Formula; Space group; System; Functional; Work function Φ [eV]
Mg6In2N; P4/mmm; (111) surface; r2SCAN; 3.66
Ta2VMn3; P-3m1; (01-12) surface, no spin; r2SCAN; 4.74
monoclinic ScHf3S6 (131) surface; C2/m, #12; -; r2SCAN+rVV10; 3.83
Pd2CuSn; P4/mmm; (212) surface; r2SCAN; 4.55